Computed values

Formula, Space group, Method, Inversion energy by HSE06 (negative if inverted) [eV], Band gap by HSE06 with spin-orbit coupling [eV], Topological band gap by HSE06 [eV]
Pd2Se3, Pmmn, HSE06 with spin-orbit coupling, 2.16, 0.81, 0.00
Rb2Te2, Pbam, HSE06 with spin-orbit coupling, 1.74, 1.59, 0.00